{"compound": "Zr5Rh2In4", "space_group": "Pbam", "method": "r2SCAN", "elastic shear modulus [GPa]": 60, "tensile modulus [GPa]": 153}
{"compound": "Sc3CP", "space_group": "Cmcm", "method": "r2SCAN", "bulk modulus B [GPa]": 114}